DFT results

crystal & space group & functional & remark & result \\
\hline
Be$_2$GeSiAs$_4$ & I-4, tetragonal & DFT-r2SCAN & - & elastic constant (C11) 141 GPa; elastic constant (C12) 50.3 GPa; elastic constant (C13) 49.6 GPa; elastic constant (C33) 143 GPa; elastic constant (C44) 74.0 GPa; elastic constant (C66) 74.2 GPa \\
Ca2YCu4Ge4 & Immm & DFT-r2SCAN & - & elastic constant (C44) 54.2 GPa; elastic constant (C55) 53.6 GPa; elastic constant (C66) 69.0 GPa \\
TiV3Sb2(PO4)6 & P1 & r2SCAN+U & - & elastic constant (C44) 45.3 GPa; elastic constant (C55) 44.5 GPa; elastic constant (C66) 54.5 GPa; elastic constant (C14) -0.3 GPa; elastic constant (C15) -4.6 GPa; elastic constant (C16) 2.0 GPa \\
NiAu4Zn2 & I4/mmm & DFT-r2SCAN & - & elastic constant (C11) 217 GPa; elastic constant (C12) 107 GPa; elastic constant (C13) 114 GPa; elastic constant (C33) 156 GPa; elastic constant (C44) 58.7 GPa; elastic constant (C66) 34.5 GPa \\
ordered Hf$_{0.25}$Zr$_{0.75}$O$_2$ & P1, triclinic & DFT-r2SCAN & - & elastic constant (C24) -1.3 GPa; elastic constant (C25) -0.5 GPa; elastic constant (C26) -2.8 GPa; elastic constant (C34) 0.9 GPa; elastic constant (C35) -0.1 GPa; elastic constant (C36) -0.3 GPa \\
InZn$_2$Cu & P2$_1$/m, monoclinic & DFT-r2SCAN & - & elastic constant (C44) 6.0 GPa; elastic constant (C55) 2.0 GPa; elastic constant (C66) 35.5 GPa; elastic constant (C15) -1.7 GPa; elastic constant (C25) -1.8 GPa; elastic constant (C35) 0.6 GPa \\
Ni$_2$Mg$_2$Sc$_3$ & Cmmm, orthorhombic & DFT-r2SCAN & - & elastic constant (C11) 88.9 GPa; elastic constant (C12) 57.8 GPa; elastic constant (C13) 61.4 GPa; elastic constant (C22) 75.0 GPa; elastic constant (C23) 45.2 GPa; elastic constant (C33) 99.1 GPa \\
K3VF6 & C2/m & r2SCAN+U & elastically unstable & elastic constant (C11) 65.4 GPa; elastic constant (C12) 18.9 GPa; elastic constant (C13) 32.9 GPa; elastic constant (C22) 59.3 GPa; elastic constant (C23) 39.4 GPa; elastic constant (C33) 67.4 GPa \\
RuWVNb & F-43m, cubic & DFT-r2SCAN & - & elastic constant (C11) 466 GPa; elastic constant (C12) 148 GPa; elastic constant (C44) 93.3 GPa \\
TaBi$_6$O$_{12}$ & R-3, rhombohedral & DFT-r2SCAN & - & elastic constant (C11) 118 GPa; elastic constant (C12) 61.6 GPa; elastic constant (C13) 40.5 GPa; elastic constant (C33) 168 GPa; elastic constant (C44) 30.4 GPa; elastic constant (C14) 12.6 GPa \\
ammonium tetraborohydridoaluminate & Fddd, orthorhombic & r2SCAN+rVV10 & - & elastic constant (C44) 6.4 GPa; elastic constant (C55) 6.9 GPa; elastic constant (C66) 5.9 GPa \\
C$_3$H$_4$ON$_2$S & P-1, triclinic & r2SCAN+rVV10 & - & elastic constant (C45) -0.2 GPa; elastic constant (C46) 9.3 GPa; elastic constant (C56) -1.9 GPa \\